First-principles data

CaF₂ (Fm3̄m), calcium-site lanthanum, charge +1, atom: Ca with 8 F at 2.31 to 2.40 Å, 3.9 Å from the defect
functional: HSE06 ΔSCF on r²SCAN geometries
remark: such values missed their lab check, which had only other elements
Ca 2p binding energy shift with respect to the pristine bulk: 0.53 eV